| formula | case | theory | remark | mean Br-Zr ICOHP for added Br bonded to 1 Zr [eV] | mean Br-Zr bond order (ICOBI) for added Br bonded to 1 Zr |
|---|---|---|---|---|---|
| initially bare ZrO₂(-111) (monoclinic phase) + 6.8 HBr/nm² adsorbed | lateral cell area of 1.33 nm² | r²SCAN+rVV10 | a rebuilt layer, which a real surface needn't reach; from a provisional projection | -2.99 | 0.57 |